First-principles data

HSE06 hybrid DFT gives C8Si7Ta [P3m1, No. 156] a DOS near E_F (about ±0.4 eV) of 0.089 states/eV per atom. r2SCAN meta-GGA gives GeNb3O6 [P6322, No. 182] a calculated VBM–CBM gap of 0.00 eV. r2SCAN meta-GGA gives CaFeSb2 [P4/nmm, No. 129] (at 2 gigapascals) an atomic volume of 23.7 Å^3/atom. AM05 predicts that Co8Ge [I4/mmm, No. 139] has a calculated VBM–CBM gap of 0.00 eV.